Calculated properties

LiNi2Si (Fm-3m) | r²SCAN | Allen-Dynes logarithmic average frequency ω_ln calculated with the r2SCAN functional 20.4 meV | λ_ep⟨(ħω)²⟩ with the r²SCAN functional 196 meV²
Ti2MoAl (Fm-3m) | r²SCAN | Allen-Dynes logarithmic average frequency ω_ln calculated with the r2SCAN functional 20.8 meV | London magnetic penetration depth of the defect-free crystal from r2SCAN 66 nm | ξ_clean (r²SCAN) 641 nm | λ_ep⟨(ħω)²⟩ with the r²SCAN functional 255 meV²